DFT results

crystal & case & method & remark & change in zero-point energy from the adsorbed reactant to the transition state [eV] & ZPE correction to the transition-state energy relative to the separated reactants [eV] & zero-point contribution to the adsorption energy of the reactant [eV] & zero-point vibrational energy (ZPVE) contribution to the reaction energy from isolated reactants to product [eV] \\
\hline
InGaZnO$_4$ (amorphous, clean surface) & etch step CH2F2(g) → CH2F (on 1 O) + F (on 2 Zn) (CH2F2 breaking its C-F bond), 1.16 nm² cell & r2SCAN+rVV10 & one patch of a glass that a learned potential made & -0.04 & 0.00 & 0.04 & 0.03 \\